Computed values

## Co2Pt (031) [Immm]
DFT (r2SCAN) results
workfunction: 5.1 eV

## Pa2BeB10 [Cmmm]
DFT (r2SCAN) results
calculated Eg: 0.0 eV

## BaAgCuSiTe4 [P31], temperature: 300
hybrid DFT (HSE06) results
lattice part of the thermal conductivity parallel to c at 300 K (Boltzmann transport theory, HSE06 hybrid DFT): 0.52 W/(m·K)

## MgPb2Bi2 [P-3m1]
DFT (r2SCAN) results
volume: 33 Å³/atom

## OsIrGeP3 [Pm]
hybrid DFT (HSE06) results
enthalpy of formation: -0.6 eV atom⁻¹

## LiLaTi2Te6 [Cmc21]
DFT (r2SCAN) results
volumetric mass density: 5.32 g cm⁻³
formation energy with respect to competing phases: 112 meV atom⁻¹
cohesion energy: 3.88 eV atom⁻¹

## Ta5Nb3O12 [R3], temperature: 300, grain: 50
DFT (r2SCAN) results
lattice thermal conductivity along [001] at 300 K obtained by solving the BTE with r2SCAN force constants: 14.36 W/(m·K)
proportion of κ_lat remaining with grain-boundary scattering in 50 nm grains at 300 K (r²SCAN meta-GGA): 31 %

## VW4 [R-3m]
DFT (r2SCAN) results
volumetric mass density: 17.00 g cm⁻³
formation energy with respect to competing phases: -3 meV atom⁻¹
cohesion energy: 7.39 eV atom⁻¹
D(EF): 0.39 per eV per atom

## SrMn2O3 [P-3m1]
r2SCAN+U results
volumetric mass density: 5.32 g cm⁻³

## MgHgCd2S4 [I-42m]
DFT (r2SCAN) results
electron density-of-states effective mass: 0.19 m0
DOS effective mass md* for holes: 1.87 m0
minimum interband spacing to the next-higher band over near-edge electron states: 2.29 eV
smallest principal value of the conduction-band effective mass tensor: 0.19 m0
electron effective mass in the heaviest direction: 0.20 m0
energy separation between the CBM and the opposite-spin conduction band edge: 0.00 eV

## CaYInTe3 [P3m1]
DFT (r2SCAN) results
calculated minimum vertical gap between the valence and conduction bands: 1.40 eV

## MoF4 [Fdd2], temperature: 300
Boltzmann equation in r2SCAN+U results
remark: without scattering by spins
average lattice thermal conductivity at 300 K from the Boltzmann transport equation with r2SCAN+U: 2.27 W/(m·K)
lattice thermal conductivity along the least conductive direction at 300 K (r2SCAN+U): 1.47 W/(m·K)
lattice thermal conductivity anisotropy κ_max/κ_min at 300 K (r2SCAN+U): 2

## β-Ga2O3 [C2/m]
r2SCAN's bands fitted to HSE06's (with spin-orbit coupling) results
SOC-included HSE06 gap of the input bands: 4.18 eV

## Hg2As3P [Cm]
DFT (r2SCAN) results
magnetization M: 0.0 Bohr magnetons per atom

## beta-SrSi2
DFT (r2SCAN) results
volumetric mass density: 3.50 g cm⁻³
formation energy with respect to competing phases: 11 meV atom⁻¹
cohesion energy: 4.12 eV atom⁻¹
D(EF): 0.28 per eV per atom
expt.: density 3.51 g/cm³ (α-ThSi2 type, high-pressure high-temperature synthesised form, X-ray diffraction)

## MnTcO3 [Pnma]
r2SCAN+U results
maximum local magnetic moment: 4.17 μB
saturation magnetisation μ_0M_s: 0.00 T
energy of the lowest non-ferromagnetic order relative to the ferromagnetic state: -152 meV per magnetic atom

## NdMn2Ge2 [I4/mmm]
DFT (r2SCAN) results
K0: 83 GPa

## TaZn2Ga [P4/mmm]
r2SCAN, from the optical spectrum results
plasma frequency ωp of the free electrons: 5.37 eV

## GaGeP [Pmn21], temperature: 300
Boltzmann equation in PET-MAD, on a structure that the potential relaxed and DFT didn't results
average lattice thermal conductivity at 300 K from the Boltzmann transport equation with a machine-learned potential: 36.91 W/(m·K)
highest principal lattice thermal conductivity at 300 K from the Peierls–Boltzmann equation with a machine-learned force field: 44.13 W/(m·K)
min. principal κL (300 K, BTE, MLIP): 30.08 W/(m·K)
anisotropy factor κ_lat(max)/κ_lat(min) at T = 300 K from the BTE with MLIP force constants: 1.47
isotropic average of κl at 300 K in the absence of isotopic disorder (MLFF-based Boltzmann transport calculation): 39.71 W/(m·K)
average fractional linewidth Γ/ω at T = 300 K from the phonon BTE with an ML potential: 0.60 %

## NpTa3B4O16 [C222]
DFT (r2SCAN) results
enthalpy of formation: -2.9 eV atom⁻¹

## Fe3Co9Si4 [Pm-3m]
DFT (r2SCAN) results
maximum local magnetic moment: 3.02 μB
saturation magnetisation μ_0M_s: 1.41 T
absolute value of the spin polarization at EF: 83 %
energy of the lowest non-ferromagnetic order relative to the ferromagnetic state: 77 meV per magnetic atom

## Zr2Co [I4/mcm]
DFT (r2SCAN) results
volumetric mass density: 7.18 g cm⁻³
formation energy with respect to competing phases: 46 meV atom⁻¹
cohesion energy: 5.54 eV atom⁻¹
D(EF): 0.85 per eV per atom

## CaTa3Ir2PtCuSn4 [R3m], temperature: 300
Boltzmann equation in PET-MAD, on a structure that the potential relaxed and DFT didn't results
relative coherence contribution to the lattice thermal conductivity at 300 K (BTE, machine-learned potential): 1.79 %
relative contribution of four-phonon processes to the scattering of heat-carrying modes at 300 K, from the Boltzmann transport equation with a machine-learned potential: 4.5 %
cutoff MFP giving half of the total lattice thermal conductivity at 300 K by the BTE with a machine-learned force field: 33.8 nm
κL along a at 300 K (MLIP, BTE): 6.34 W/(m·K)
lattice thermal conductivity along the b axis at 300 K from the Boltzmann transport equation with a machine-learning potential: 6.34 W/(m·K)
κL along c at 300 K (MLIP-BTE): 2.44 W/(m·K)

## LiSr2AlSn2 [Ibam]
DFT-PBEsol results
calculated Eg: 0.0 eV

## NiV2O6 (11-1) [P21/c]
r2SCAN+U results
surface energy: 0.6 J m-2

## ScIn(PO4)2 [I-4m2]
hybrid DFT (HSE06) results
enthalpy of formation: -2.6 eV atom⁻¹

## wurtzite AlP
DD-RSH-CAM results
calculated excess of the smallest direct bandgap over the fundamental bandgap at the DD-RSH-CAM level: 0.55 eV

## KTiO(NO3)3 [P21]
r2SCAN+rVV10 results
enthalpy of formation: -1.1 eV atom⁻¹

## Zr4CN2Cl2 [P-3m1]
r2SCAN+D4 results
K0: 74 GPa

## GeSiO4 [Cmmm]
DFT (r2SCAN) results
calculated Eg: 4.1 eV

## PtGeO4 [Fdd2], temperature: 300
hybrid DFT (HSE06) results
largest eigenvalue of the κl tensor at 300 K (HSE06 + BTE): 53.66 W/(m·K)
average lattice thermal conductivity without isotope scattering at 300 K from the Boltzmann transport equation using HSE06: 38.77 W/(m·K)
HSE06-BTE ratio of four-phonon to total scattering for heat-conducting modes at T = 300 K: 5.3 %
phonon mean free path at 50% cumulative lattice thermal conductivity at 300 K (BTE, HSE06): 91.5 nm
a-axis lattice thermal conductivity at 300 K (BTE, HSE06): 29.80 W/(m·K)
κph,b (300 K, HSE06 BTE): 29.80 W/(m·K)

## CaV2O6 [C2/m]
r2SCAN+U results
magnetization M: 0.0 Bohr magnetons per atom